Calculated properties

intermetallic Pd3Cu3Zn2 [Pmmm, No. 47] by r2SCAN → imaginary part of the interband dielectric function at 3 eV 9.2, imaginary part of the interband dielectric function at 5 eV 5.4
intermetallic Mg4Pd3Cu [R-3m, No. 166] by r2SCAN → imaginary part of the interband dielectric function at 3 eV 6.6, imaginary part of the interband dielectric function at 5 eV 3.4
yttrium scandium gallium oxide Y2Sc2Ga2O [I4/mmm, No. 139] by r2SCAN → imaginary part of the interband dielectric function at 0.5 eV 18, imaginary part of the interband dielectric function at 0.75 eV 26, imaginary part of the interband dielectric function at 1 eV 37, imaginary part of the interband dielectric function at 1.25 eV 38, imaginary part of the interband dielectric function at 1.5 eV 28, imaginary part of the interband dielectric function at 2 eV 15
Co5Zn2GaB2 [P4/mbm] by r2SCAN → imaginary part of the interband dielectric function at 0.5 eV 55, imaginary part of the interband dielectric function at 0.75 eV 36, imaginary part of the interband dielectric function at 1 eV 25, imaginary part of the interband dielectric function at 1.25 eV 22, imaginary part of the interband dielectric function at 1.5 eV 25, imaginary part of the interband dielectric function at 2 eV 18
palladium titanium telluride PdTi3Te6 [R-3, No. 148] by r2SCAN → imaginary part of the interband dielectric function at 3 eV 11, imaginary part of the interband dielectric function at 5 eV 7.6
TiRh4Al3 [P4/mmm] by r2SCAN → imaginary part of the interband dielectric function at 0.5 eV 25, imaginary part of the interband dielectric function at 0.75 eV 16, imaginary part of the interband dielectric function at 1 eV 19, imaginary part of the interband dielectric function at 1.25 eV 17, imaginary part of the interband dielectric function at 1.5 eV 9.9, imaginary part of the interband dielectric function at 2 eV 12
intermetallic Mg10In6Ga [P-31m, No. 162] by r2SCAN → imaginary part of the interband dielectric function at 3 eV 7.6, imaginary part of the interband dielectric function at 5 eV 1.4
strontium calcium silver telluride SrCaAgTe3 [Cmcm, No. 63] by r²SCAN+rVV10 → imaginary part of the interband dielectric function at 3 eV 0.74, imaginary part of the interband dielectric function at 5 eV 8.4